Simulation summary

At the hybrid DFT (HSE06) level, CdHg2S4Zn in Cm, #8 (1 + 1 superlattice) shows a mean interatomic distance between zinc and its 4 nearest neighbouring atoms of 2.385 Å and a mean interatomic distance between cadmium and its 4 nearest neighbouring atoms of 2.533 Å.